Simulation summary

Nb2CO (P-6m2, #187) was studied in r2SCAN meta-GGA (remark: doubtful: it includes the strain energy of another functional's geometry), where its formation enthalpy equals -1.36 eV atom⁻¹.
Within SCAN, HfGeO4 (Cmmm) is found to have a formation enthalpy of -2.80 eV atom⁻¹.
Within DFT (PBE), Sn2CdCa (P4/mmm, #123) is found to have a formation enthalpy of -0.36 eV atom⁻¹.
Within MS2, In3PAsSb (Cm) is found to have a formation enthalpy of -0.15 eV atom⁻¹.
NbTi3O8 (P-4m2, #115) was studied in DFT (PBEsol), where its formation enthalpy equals -2.92 eV atom⁻¹.
Ga2In3P2As3 (R3m, #160) was studied in SevenNet-0 (machine-learned potential), where its formation enthalpy equals -0.26 eV atom⁻¹.
TiReS2Se2 (P3m1) was studied in PBE+D3(BJ), where its formation enthalpy equals -0.70 eV atom⁻¹.
GaAuTe2 (I4/mcm, #140) was studied in rev-vdW-DF2 (remark: doubtful: it includes the strain energy of another functional's geometry), where its formation enthalpy equals 0.04 eV atom⁻¹.
In3Li (Pm-3m, #221) was studied in PET-OMat-S (machine-learned potential), where its formation enthalpy equals -0.15 eV atom⁻¹.
Sb2TiAlO6 (Pmm2) was studied in r2SCAN meta-GGA (remark: doubtful: it includes the strain energy of another functional's geometry), where its formation enthalpy equals -2.19 eV atom⁻¹.
B3AlP2As2 (R3m, #160) was studied in DFT (PBE), where its formation enthalpy equals -0.09 eV atom⁻¹.
L12 Pt3Mn was studied in r2SCAN+rVV10, where its formation enthalpy equals -0.52 eV atom⁻¹.
HfLa2CaO6 (P21/c, #14) was studied in DFT-LDA (remark: doubtful: it includes the strain energy of another functional's geometry), where its formation enthalpy equals -3.78 eV atom⁻¹.
NbAlAs2I2 (P2/m, #10) was studied in r2SCAN+D3(BJ), where its formation enthalpy equals -0.27 eV atom⁻¹.
HfVSi8C10 (Cm) was studied in PET-OMat-S (machine-learned potential), where its formation enthalpy equals -0.12 eV atom⁻¹.
Within MACE-MPA-0 (machine-learned potential), ReWSeTe3 (P3m1, #156) (remark: doubtful: it includes the strain energy of another functional's geometry) is found to have a formation enthalpy of -0.03 eV atom⁻¹.
MnB2VO6 (R-3, #148) was studied in LAK (remark: doubtful: it includes the strain energy of another functional's geometry), where its formation enthalpy equals -2.58 eV atom⁻¹.
Within r2SCAN+rVV10, Hf3WGe3Si5 (P2) (remark: doubtful: it includes the strain energy of another functional's geometry) is found to have a formation enthalpy of -0.35 eV atom⁻¹.
VOS (Cmmm, #65) was studied in DFT (PBE), where its formation enthalpy equals -1.63 eV atom⁻¹.
Within DFT (PBEsol), Ag2SeBr6 (Fm-3m) is found to have a formation enthalpy of -0.08 eV atom⁻¹.
Within DFT (PBEsol), TaVCN (P3m1, #156) is found to have a formation enthalpy of -0.76 eV atom⁻¹.
Within DFT-LDA, TaS2 (Pa-3, #205) is found to have a formation enthalpy of -0.88 eV atom⁻¹. In the lab, TaS2 (phase not stated) shows a formation enthalpy of -84.6 kcal/mol (298 K).
Ga4Al2P3As3 (Pm) was studied in DFT (PBEsol), where its formation enthalpy equals -0.40 eV atom⁻¹.
Within PBE+U, MnGaRbO4 (Imm2, #44) is found to have a formation enthalpy of -1.89 eV atom⁻¹.